Simulation summary

With r²SCAN, we obtain for the defect pair of silicon and off-center chlorine, each replacing one ruthenium atom, in Ru in No. 194 (periodic simulation cell of 96 sites) (remark: this method missed its lab check on indium's pairs in Cu and Ag; may include binding to the vacancy beside Cl; the interaction reaches far, so further shells and periodic images may matter) an E_bind for the most energetically favourable geometry found (positive if bound) of 0.316 eV.